| Crystal | Symmetry | System | Theory | Remark | net magnetic moment of the simulation cell (spin only) [μB] | Largest single-site spin moment (m_max) [μB] |
|---|---|---|---|---|---|---|
| B1 SrO | - | In replacing Sr (In(Sr)), substituted fraction x = 1/16 | mBJ | doubtful | 1 | 0.449 |
| trigonal ordered W₀.₇₅Mo₀.₂₅S₀.₅SeTe₀.₅ | P3m1 | Br replacing Se (Br(Se)) (site 3 of 4), substituted fraction x = 1/12 | EV93 | doubtful | 0.140 | 0.028 |